DFT results

DFT-r2SCAN run on melt-quenched amorphous InGaZnO₄ (quench rate 3 K/ps), Ga atom (bonded to 4 O; 3.85 Å from the defect) at an O vacancy (charge 0; the missing O was bonded to 2 In and 1 Zn; nearest metals Zn at 1.6 Å, In at 1.9 Å, In at 1.9 Å, Ga at 3.3 Å and Zn at 3.6 Å) (remark: such values missed their lab check; a learned potential made the glass) finished: ⁷¹Ga quadrupole coupling constant (C_Q) = -26.8 MHz, asymmetry parameter η of the electric field gradient tensor = 0.78